First-principles data

Within DFT-HSE06, Au₄BSi (#12) (in the unit cell of Pt₄BSi) is found to have a density of states within about 0.2 eV of the Fermi level of 0.288 states/eV per atom. WTi2S2Se2Te2 (P3m1) was studied in rVV10, where its volume equals 23.3 Å³/atom.